First-principles data

cubic RhSn in P2_13 by r2SCAN -> mean Bader basin volume V_Bader of Rh 17.7 Å^3, mean Bader basin volume V_Bader of Sn 16.5 Å^3
monoclinic Y4GeAsS2 in P2/m by r2SCAN -> mean Bader basin volume V_Bader of Y 15.6 Å^3, mean Bader basin volume V_Bader of Ge 33.1 Å^3, mean Bader basin volume V_Bader of As 32.5 Å^3, mean Bader basin volume V_Bader of S 29.1 Å^3
V4OF11 in P1 by r2SCAN+U -> mean Bader basin volume V_Bader of V 7.5 Å^3, mean Bader basin volume V_Bader of O 14.7 Å^3, mean Bader basin volume V_Bader of F 14.0 Å^3
rhombohedral Sc2Rh3In2 in R-3m by r2SCAN -> mean Bader basin volume V_Bader of Sc 10.5 Å^3, mean Bader basin volume V_Bader of Rh 21.9 Å^3, mean Bader basin volume V_Bader of In 20.6 Å^3